[r²SCAN] La3Ir8Sn [R3m]: absorptive part ε2 of the interband dielectric function averaged from 800 to 2500 nm = 59
[r2SCAN + spin-orbit coupling] Ag3SF [C2/m]: hole-band spin splitting = 0.00 meV, valence-band spin-splitting coefficient α = 0.00 eV Å, SOC-induced conduction-band spin splitting = 0.00 meV, spin-splitting coefficient αCB = 0.00 eV Å
[r²SCAN] intermetallic Cu5ZnGa2 [P4/mmm, No. 123]: zinc electric field gradient (Vzz) = -0.20 ×10²¹ V/m², Zn-site field-gradient asymmetry parameter = 0.00, size of the Zn NMR quadrupolar coupling CQ = 0.605 MHz, highest ν_NQR(Zn) = 0.181 MHz
[r2SCAN+rVV10] USeCl [P-1, No. 2]: hole effective mass mh* at 14° to the [101] axis = 3.0 m0, hole band mass in a direction inclined at 21° to [100] = 7.8 m0, effective mass of holes at 6° to the ac-plane normal = 13 m0
[r²SCAN] intermetallic BaInSn [P6_3/mmc, No. 194]: bare intraband plasma frequency ħω_p = 1.63 eV, lowest plasmon excitation energy = 10.53 eV, solar absorptance αs (opaque) = 48 %, light transmittance τv of a 10 nm layer = 21 %, hyperbolic bandwidth = 0.00 eV, absorptive part ε2 of the interband dielectric function averaged from 800 to 2500 nm = 19
[HSE06] Cs8Ni3O8 (cesium nickel oxide) [C2/m, No. 12]: calculated Eg (direct) = 2.67 eV
[r²SCAN] Mg3PdAu2 [P4/mmm]: spectral reflectance R(λ) at 450 nm = 79 %, spectral reflectance R(λ) at 550 nm = 80 %, spectral reflectance R(λ) at 633 nm = 81 %, spectral reflectance R(λ) at 650 nm = 80 %
[r2SCAN shifted to the HSE06 gap] Rb2Rh3S4 (rubidium rhodium sulfide) [Fmmm, No. 69]: static index of refraction (electronic only) = 2.62, ε∞ = 6.85, 589 nm refractive index = 3.02, birefringence in the long-wavelength limit = 0.362, birefringence at a wavelength of 589 nm = 0.669, photon energy hν at the 1 per micron onset of direct absorption = 1.86 eV
[r2SCAN+rVV10] Cs2RbTaTe4 (cesium rubidium tantalum telluride) [I-42m, No. 121]: valence-band separation Ev1 − Ev2 = 0.00 eV
[r2SCAN+rVV10] ScPSe3S [P-1, No. 2]: cell volume per atom = 24.4 Å^3/atom
[r2SCAN+U] MnCrV4O12 (manganese chromium vanadium oxide) [P1, No. 1]: Mn 3d orbital occupancy per atom = 5.1, occupied Mn 3d band center relative to the valence band maximum = -3.47 eV, Cr 3d orbital occupancy per atom = 4.0, occupied Cr 3d band center relative to the valence band maximum = -3.76 eV, V 3d orbital occupancy per atom = 2.9, occupied V 3d band center relative to the valence band maximum = -5.49 eV
[r2SCAN+rVV10] C5HBrClN3S [P2_1/c, No. 14]: m*_DOS (electrons) = 5.0 m0, effective density of states for electrons at T = 300 K = 2.8e+20 cm^-3, energy separation to the next conduction band = 0.00 eV, valence-band hole effective mass = 6.0 m0, hole density-of-states effective mass = 5.1 m0, effective density of states for holes at T = 300 K = 2.9e+20 cm^-3